Calculated properties

Pb2TiTaO6 (space group P4/mmm) by PBEsol+DMFT → largest long-lived d-shell local moment in the paramagnetic state 0.269 Bohr magnetons, maximum instantaneous local moment of a d shell 1.268 Bohr magnetons, quasiparticle mass enhancement 1.355